Simulation summary

Sc<sub>3</sub>MgCo<sub>8</sub> (space group R3m, rhombohedral) was studied in DFT-r2SCAN, where its electronic density of states at the Fermi level N(E<sub>F</sub>) equals 1.07 per eV per atom.